* Mg1 Pt2 Si2 in #63: HSE06 density of states within about 0.4 eV of the Fermi energy 0.195 states/eV per atom
* Fe3CoAl4 in P4/mmm: TM density of states within about 0.4 eV of the Fermi energy 0.900 states/eV per atom, spin polarisation in the vicinity of the Fermi level -60.60 %, maximum local spin moment 0.755 μB
* ordered InAs<sub>0.5</sub>P<sub>0.5</sub> in #123, SL with (m, n) = (1, 1): HSE06 density of states within about 0.4 eV of the Fermi energy 0.404 states/eV per atom
* TiCoCu in Cmcm: r²SCAN density of states within about 0.4 eV of the Fermi energy 0.452 states/eV per atom
* Ag1 Co2 Rh2 Ru1 in #25, SL with (m, n) = (1, 1): PBEsol density of states within about 0.4 eV of the Fermi energy 1.350 states/eV per atom, spin polarisation in the vicinity of the Fermi level -19.93 %, maximum local spin moment 1.783 μB
* Ir1 Mo3 in #223: PBEsol density of states within about 0.4 eV of the Fermi energy 1.087 states/eV per atom
* B19 MoPt: r²SCAN density of states within about 0.4 eV of the Fermi energy 0.626 states/eV per atom
* CaUSi4 in I-4m2, 1 + 1 superlattice: r²SCAN (remark: doubtful: it relaxed to a cell whose proportions differ from the given one's by over 8%) density of states within about 0.4 eV of the Fermi energy 0.655 states/eV per atom, spin polarisation in the vicinity of the Fermi level 32.44 %, maximum local spin moment 2.375 μB
* AgAuAl2 in Pm, 1 + 1 superlattice: LDA density of states within about 0.4 eV of the Fermi energy 0.232 states/eV per atom
* Cd1 N1 Y3 in #123: HSE06 density of states within about 0.4 eV of the Fermi energy 0.710 states/eV per atom
* 1T-MnSe2 in P-3m1: LDA density of states within about 0.4 eV of the Fermi energy 0.623 states/eV per atom, spin polarisation in the vicinity of the Fermi level -26.47 %, maximum local spin moment 2.323 μB; vs experiment: MnSe2 (cubic, Pa-3): ordered moment 5 μB (for Mn, 4.2 K)
* TaNi in Pmma: AM05 density of states within about 0.4 eV of the Fermi energy 0.953 states/eV per atom
* Hf2InC in R-3m: r2SCAN+SOC density of states within about 0.4 eV of the Fermi energy 0.248 states/eV per atom
* ZrScAl in P3m1, 4 + 4 superlattice: PBEsol density of states within about 0.4 eV of the Fermi energy 1.077 states/eV per atom
* Cd1 Ti2 in #139: mBEEF density of states within about 0.4 eV of the Fermi energy 0.715 states/eV per atom
* beta-MoGe<sub>2</sub>: r²SCAN density of states within about 0.4 eV of the Fermi energy 0.202 states/eV per atom
* RuPtCoNi2Al3 in R3m, 1 + 1 superlattice: vdW-DF-cx density of states within about 0.4 eV of the Fermi energy 0.788 states/eV per atom, spin polarisation in the vicinity of the Fermi level -31.88 %, maximum local spin moment 1.417 μB
* delafossite PtCoO<sub>2</sub>: vdW-DF3-opt2 density of states within about 0.4 eV of the Fermi energy 0.225 states/eV per atom
* Hf1 Pd3 in #221: HSE06 density of states within about 0.4 eV of the Fermi energy 0.255 states/eV per atom
* Lu1 Y1 in #187, SL with (m, n) = (1, 1): r2SCAN-L density of states within about 0.4 eV of the Fermi energy 1.629 states/eV per atom
* Pd1 Pt1 Y6 Zn4 in #47, SL with (m, n) = (1, 1): PBEsol density of states within about 0.4 eV of the Fermi energy 0.681 states/eV per atom
* Fe2 Si1 V1 in #216: LDA density of states within about 0.4 eV of the Fermi energy 0.894 states/eV per atom, spin polarisation in the vicinity of the Fermi level -20.23 %, maximum local spin moment 1.986 μB
* Fe1 Pt1 Ru1 in #107: PBEsol (remark: not the ground state) density of states within about 0.4 eV of the Fermi energy 1.099 states/eV per atom, spin polarisation in the vicinity of the Fermi level 3.10 %, maximum local spin moment 1.873 μB, magnetocrystalline anisotropy per atom (positive favours an easy axis over an easy plane) -0.017 meV per atom, K<sub>u</sub> -0.203 MJ/m³, element-resolved orbital moment for the most magnetic element 0.046 μB
* Ta4 V1 W1 in #47, SL with (m, n) = (2, 2): r²SCAN density of states within about 0.4 eV of the Fermi energy 1.182 states/eV per atom
* NaPoSeS in P2/c, 2 + 2 superlattice: MS2 (remark: doubtful) density of states within about 0.4 eV of the Fermi energy 0.229 states/eV per atom
* PdAg4 in Immm: r2SCAN+rVV10 density of states within about 0.4 eV of the Fermi energy 0.291 states/eV per atom
* Cu6 In1 Sn1 in #129, SL with (m, n) = (2, 2): r2SCAN+D3(BJ) density of states within about 0.4 eV of the Fermi energy 0.246 states/eV per atom
* Al1 Bi2 Sr1 in #123: r2SCAN+D4 density of states within about 0.4 eV of the Fermi energy 0.408 states/eV per atom
* 1T-ZrTe<sub>2</sub> in #164: HSE06+D3(BJ) density of states within about 0.4 eV of the Fermi energy 0.178 states/eV per atom
* Cu5 Mn2 Ni5 in #26, SL with (m, n) = (2, 2): r²SCAN density of states within about 0.4 eV of the Fermi energy 0.700 states/eV per atom, spin polarisation in the vicinity of the Fermi level -47.92 %, maximum local spin moment 3.767 μB
* ordered Sr<sub>1.5</sub>Ca<sub>1.5</sub>Zn in #47, SL with (m, n) = (1, 1): BEEF-vdW density of states within about 0.4 eV of the Fermi energy 0.997 states/eV per atom
* Fe1 Mn5 in #65: r²SCAN (remark: doubtful: the run may have ended in a false, metastable or unconverged electronic or spin state) density of states within about 0.4 eV of the Fermi energy 0.673 states/eV per atom, spin polarisation in the vicinity of the Fermi level 2.81 %, maximum local spin moment 3.569 μB